Simulation summary

With r²SCAN, we obtain for oxygen interstitial near the heterointerface of an amorphous SiO2 film on amorphous InGaZnO4 (within amorphous InGaZnO4 at 6.2 Å from interface 2, bonding changes from 1 In + 1 O + 1 Zn at charge +2 to 2 Ga + 1 In + 1 Zn at charge -2) (remark: one site in one model; the glass itself may hold the carrier; the defect moves or rebonds away from this site; not converged with the cell's size; an unsure charge correction; the same calculation in HSE06 missed its lab check) a transition level above valence band of amorphous InGaZnO4 (+2/0) of 0.35 eV.